Task: estimate the LAK on r2SCAN geometries result for an O atom (bonded to 1 In and 2 Ga; to 3 Ga without the defect; 2.56 Å from the defect) at interstitial H (charge -1; as H on metal; nearest metals Ga at 1.5 Å, Zn at 2.3 Å, Ga at 2.5 Å, Ga at 2.9 Å and Zn at 3.0 Å) in glassy InGaZnO4 (remark: such values missed their lab check; a learned potential made the glass; the structure isn't a minimum in HSE06; usually not the lowest form at this charge).
Answer: quadrupole coupling C_Q of ¹⁷O 5.16 MHz